Simulation summary

PBE+D3(BJ) gives trigonal TiMo$_3$Se$_4$Te$_4$ (P3m1, no. 156) a density of states within about 0.4 eV of the Fermi level of 0.332 states/eV per atom.

DFT (LDA) gives TiCo6Si2Ge4 (P-6m2) a density of states within about 0.4 eV of the Fermi level of 0.722 states/eV per atom.

DFT (r2SCAN) predicts that monoclinic HfVO$_4$ (Pc, no. 7) (spin polarization neglected) (remark: doubtful) has a density of states within about 0.4 eV of the Fermi level of 0.535 states/eV per atom.

DFT (LDA) predicts that La3Ti2AlO9 (P4/mmm) (+2% biaxial strain in the (100) plane, other dimensions held) has a density of states within about 0.4 eV of the Fermi level of 0.274 states/eV per atom.

optB88-vdW predicts that LiCrNbO4 (P4322) has a density of states within about 0.4 eV of the Fermi level of 0.318 states/eV per atom, a spin polarisation near the Fermi level of 18.38 % and a largest spin moment on one atom of 2.975 μB.

DFT (PBE) gives trigonal Si$_8$Ge$_3$C$_3$Sn$_2$ (P3m1, no. 156) (-1% uniaxial deformation along [0001]) a density of states within about 0.4 eV of the Fermi level of 0.196 states/eV per atom, an energy relative to the unstrained cell of 1.030 meV/atom and a uniaxial stress, positive in tension of -1.849 GPa.

DFT (r2SCAN) predicts that cubic Sn$_8$Ge$_7$C (F$\bar{4}$3m, no. 216) has a density of states within about 0.4 eV of the Fermi level of 0.121 states/eV per atom.

AM05 gives trigonal MnNiO$_2$ (P3m1, no. 156) a density of states within about 0.4 eV of the Fermi level of 0.842 states/eV per atom, a spin polarisation near the Fermi level of -21.30 % and a largest spin moment on one atom of 4.295 μB.

AM05 gives Ru5Rh (P-3m1) (+2.4% biaxial strain in the (0001) plane, other dimensions held) a density of states within about 0.4 eV of the Fermi level of 0.953 states/eV per atom, an energy relative to the unstrained cell of 37.49 meV/atom and a mean in-plane stress, positive in tension of 16.92 GPa.

DFT (r2SCAN) gives cubic NiCo$_2$Se$_4$ (Fd$\bar{3}$m, no. 227) a density of states within about 0.4 eV of the Fermi level of 0.503 states/eV per atom.

DFT (PBEsol) gives orthorhombic ZnCoNiO$_4$ (Imma, no. 74) a density of states within about 0.4 eV of the Fermi level of 0.382 states/eV per atom, a spin polarisation near the Fermi level of 58.31 % and a largest spin moment on one atom of 0.814 μB.

DFT (LDA) gives PtAl (P4/mmm) a density of states within about 0.4 eV of the Fermi level of 0.332 states/eV per atom.

DFT (PBE) gives spinel CuCr$_2$S$_4$ (I41/amd symmetry prior to optimization) a density of states within about 0.4 eV of the Fermi level of 0.409 states/eV per atom, a spin polarisation near the Fermi level of 81.55 % and a largest spin moment on one atom of 2.557 μB.

DFT (r2SCAN) gives orthorhombic RuCoIrPdSi$_8$ (Pmm2, no. 25) a density of states within about 0.4 eV of the Fermi level of 0.290 states/eV per atom.

DFT (r2SCAN) gives VPt2Si3 (Pmc21) (+3% biaxial strain in the (001) plane) a density of states within about 0.4 eV of the Fermi level of 0.340 states/eV per atom and a mean in-plane stress, positive in tension of 9.774 GPa.

optB88-vdW gives monoclinic HfZrN$_2$ (C2/m, no. 12) (+3% uniaxial deformation along [100]) a density of states within about 0.4 eV of the Fermi level of 0.318 states/eV per atom.